Calculated properties

Compound & System & Functional & Remark & Result \\
\hline
bare (110) face of tungsten & reaction [C2H5O]* + Ru(tmm)(CO)3 → [C2H5O]Ru(tmm)(CO)2* + CO (Ru(tmm)(CO)3 = tricarbonyl(trimethylenemethane)ruthenium) at a full inhibitor layer of ethanol (bound by EtOH → C2H5O* + ½ H2; 6.7 per nm²), supercell area of 1.48 nm² & rev-vdW-DF2//r²SCAN+rVV10 & not checked against measurements; from a constrained structure, not a true saddle & transition-state energy (relative to the separated reactants) 5.23 eV; activation barrier (from the adsorbed state) 5.57 eV \\
polar orthorhombic (Pca21) ZrO$_{2}$ with Co on 3.12% of the cation sites and compensating vacancies on 1.56% of the O sites & unstressed, disorder represented by a single Zr$_{31}$CoO$_{63}$ quasirandom cell & r²SCAN+rVV10 & - & effective coordination number of Co 5.4; mean bond length of Co 2.108 Å; effective coordination number of Zr 6.7; mean bond length of Zr 2.143 Å; effective coordination number of O 3.4; mean bond length of O 2.141 Å \\
corundum (Al$_{2}$O$_{3}$) & gold replacing aluminum (Au$_{Al}$), off-site Au, q = -2, direction-averaged, carrier scattering not included & r²SCAN + T-matrix and Boltzmann transport & this method missed its lab check on dopants that give free carriers; the defect's scattering is probably a little low & lattice thermal conductivity at 300 K (1e17 defects/cm³) 39.4 W/(m K); lattice thermal conductivity at 300 K (1e18 defects/cm³) 38.9 W/(m K); lattice thermal conductivity at 300 K (1e19 defects/cm³) 35.8 W/(m K); lattice thermal conductivity at 300 K (1e20 defects/cm³) 24.4 W/(m K); lattice thermal conductivity at 300 K (1e21 defects/cm³) 8.65 W/(m K) \\
amorphous In-Ga-Zn oxide (In:Ga:Zn = 1:1:4) & - & DFT (r2SCAN) & a learned potential made the glass; not checked against measurements & mean electron effective mass 0.222 m_e \\